Computed values

Ta2Co2Al (space group P4/mbm) by PBEsol => enthalpy of formation -0.32 eV atom⁻¹
Cu₂Bi (space group P6₃/mmc) by vdW-DF-C09 => density of states N(E) averaged over approximately E_F ± 0.2 eV 0.384 states/eV per atom
In₃Al₂P₃As₂ (space group R3m), pressure: 1 GPa by PBEsol => hole effective mass (harmonic mean over directions) 0.176 m0
AgZn₂GaO₄ (space group Aem2) by HSE06 => median energy of optical transitions 8.359 eV
VFe₂C (space group Pna2₁), -1.5% uniaxial deformation along [100] by SevenNet-0 (machine-learned potential) => cell volume per atom 9.9 Å3/atom
Na2ZnTiTe4 (space group I-4) by PET-OMat-S (machine-learned potential) => elastic constant C44 8.12 GPa, Voigt-Reuss-Hill Poisson ratio ν_VRH 0.376, speed of sound (longitudinal, polycrystalline) 2.763 km s⁻¹, transverse wave speed c_T in a polycrystalline solid 1.233 km s⁻¹, θ_D from elastic constants 125.3 K
Mn₂CrTe₆ (space group C2/m) by r²SCAN+rVV10 => enthalpy of formation -0.41 eV atom⁻¹
Ga₇PAs₂Sb₄ (space group R3m) by PET-OMAD-S (machine-learned potential) (remark: without LO-TO splitting) => top zone-centre optical mode 338 cm-1
Ta₅AlC₂ (space group P-6m2) by PET-OMAD-S (machine-learned potential) (remark: without LO-TO splitting) => top zone-centre optical mode 679 cm-1
Cu₁₀AlSn (space group P-62m) by MACE-MPA-0 (machine-learned potential) (remark: without LO-TO splitting) => top zone-centre optical mode 272 cm-1
Li₂MoF₆ (space group P312), under biaxial strain of -1% in the (0001) plane by PET-OMat-S (machine-learned potential) => E_strained − E_unstrained 0.667 meV atom⁻¹, ⟨σ_∥⟩ (tension positive) -0.910 GPa
LaBiAl2O6 (space group P-3m1) by MACE-MPA-0 (machine-learned potential) => elastic constant C11 112.6 GPa, elastic constant C12 171.7 GPa, elastic constant C13 140.2 GPa, elastic constant C33 279.6 GPa, elastic constant C44 106.1 GPa